Computed values

pristine (001) facet of monoclinic-phase WO$_{3}$, ordered monolayer of the carboxylic acid C12H22O2 (R-COOH → RCOO* + H*, R = undec-10-enyl, H* on a surface anion), 3.69 molecules per square nanometre, with 2 in the computational cell / r2SCAN+rVV10 on rev-vdW-DF2 geometries (remark: not checked against measurements; protons moved, so the layer isn't quite the equation's product) / ΔE$_{rxn}$ per molecule (vs uncoated surface + gas, negative if favourable) -2.16 eV
reaction Mo(PhEt)2(g) + 32 H2O(g) → Mo(s) + 16 CO2(g) + 42 H2(g), PhEt: ethylbenzene / ωB97M-V with measured sublimation enthalpies (remark: this method missed its lab check) / heat of reaction at 298 K (ΔH) 13.41 eV